DFT results

magnesium at the coincidence-lattice interface between the (110) face of Mo and the (0001) face of Ti, most stable site, one solute atom per 1.05 nm², matched at 15:14 surface cells, rotated by 0.4°, Ti strained by 1.4% and -0.6% by r2SCAN (remark: an idealized interface, with no sites tried inside the Ti; the partner has distorted; a lower, rearranged form isn't counted) -> shortest Mg-Mo distance from the solute 2.78 Å, shortest Mg-Ti distance from the solute 2.84 Å, Voronoi volume of the Mg solute 17.1 Å³